Computed values

Within LDA, MoPtNiAl3 [Amm2] is found to have a density of states within about 0.2 eV of the Fermi energy of 0.652 states/eV per atom.